Computed values

The reaction H* + H* → H2(g) (recombinative desorption) at the two atoms of one dimer (Si-H and Si-H) on otherwise clean germanium (001)-(2×1) surface whose top atomic layer is silicon (A = 2.56 nm² per surface cell) was studied in transition-state theory on rev-vdW-DF2//r2SCAN+rVV10 (remark: r2SCAN+rVV10 missed its lab check on barriers), where its log10 k (k in s⁻¹) at 300 °C equals -5.7, its log10 k (k in s⁻¹) at 400 °C equals -2.9 and its log10 k (k in s⁻¹) at 500 °C equals -0.7.